Calculated properties

Within GW (G0W0 from HSE06), orthorhombic CaAg2GeS4 (I222) (uniaxial strain ε = -0.75% along [100]) is found to have a calculated Eg (direct) of 2.301 eV.

Within r2SCAN+D4, SrSiO3 (Pm-3m) (at 5 GPa) is found to have a static relative permittivity of 17. When SrSiO3 (C2/c) at ambient pressure is measured, the static permittivity is 7 (approximate value).

Within r2SCAN, tetragonal Ru2SiP (P4/mmm) is found to have an electron-phonon resistivity at 300 K of 27 μΩ·cm.

Within HSE06, tetragonal Ag2HgSnS4 (I-42m) is found to have a mean atomic volume of 25 Å^3/atom.

Within HSE06, β-Sn (ε = +1% along [001], all other strain components zero) is found to have a minimum optical phonon frequency ω_min at the Γ point (imaginary modes negative) of 48.06 cm⁻¹.

Within TM, Hg5S4Te (P3m1) (remark: doubtful: it includes the strain energy of another functional's geometry) is found to have a formation enthalpy of -0.1 eV per atom.

Within r2SCAN, hexagonal TaZrC2 (P-6) is found to have a formation enthalpy of -0.1 eV per atom.

Within r2SCAN, orthorhombic ordered CaAuAs0.75P0.25 (Fmm2) is found to have a mean density of states in a window of roughly ±0.4 eV centred on EF of 0.210 states/eV per atom, a largest normal-mode wavenumber at the simulation cell's Brillouin-zone center of 323.9 cm⁻¹ and an excess enthalpy over a mechanical mixture of P-6m2 CaAuAs and P-6m2 CaAuP of -0.772 meV atom⁻¹.

Within HSE06, rhombohedral Sr2PtCo3 (R-3m) (remark: without LO-TO splitting) is found to have a highest Γ-point phonon frequency of 173 cm⁻¹.

Within AM05, Rb2Be2BrCl5 (Cm) (remark: doubtful: it includes the strain energy of another functional's geometry) is found to have a formation enthalpy of -1.6 eV per atom.

orthorhombic Ag4Al3 (Immm) ((001) plane strained biaxially by -1%) was studied in HISS, where its calculated bandgap energy equals 0.0 eV.

tetragonal NiCu2Al (P4/mmm) (lattice fixed to that of TiCu2Al) was studied in LDA, where its magnetic moment equals 0.0 μB per atom.

SrGeV2O8 (P-3) was studied in r2SCAN (remark: without LO-TO splitting), where its highest Γ-point phonon frequency equals 980 cm⁻¹.

Within rev-vdW-DF2, gamma′-Fe4N (Pm-3m) is found to have a mean density of states in a window of roughly ±0.4 eV centred on EF of 1.064 states/eV per atom, a spin polarisation near the Fermi level of -44.35 % and a highest spin magnetic moment among all atomic sites of 2.925 μB. Experiment gives it an ordered moment of 2 μB (for Fe, face-centre site).

Within HSE06, CdGa2S4 (P-42m) is found to have a calculated bandgap energy of 2.9 eV. Measurements on CdGa2S4 (I-4) find a band gap of 3.44 eV (single crystal, photoelectric measurements).

Within PBEsol, monoclinic ordered SrSnAs0.25P0.75 (Cm) (remark: doubtful) is found to have a mean density of states in a window of roughly ±0.4 eV centred on EF of 0.409 states/eV per atom.